Q: What does HSE06+D3(BJ)//r2SCAN+rVV10 give for a single Ir adatom on Si(111), with one H on each top Si atom (including any reaction with the surface) (remark: the same calculation in r2SCAN+rVV10 missed its lab check; it reacts with the surface, and a lower structure may well be missing)?
A: The adatom adsorption energy vs. free atom, sign chosen so that positive means bound is 4.82 eV.

Q: What does r2SCAN+rVV10 give for a single Pt adatom on TiN(111), with a full layer of F in the places of the next N (including any reaction with the surface) (remark: this method missed its lab check; it reacts with the surface, and a lower structure may well be missing; an idealized termination)?
A: The adatom adsorption energy vs. free atom, sign chosen so that positive means bound is 3.73 eV.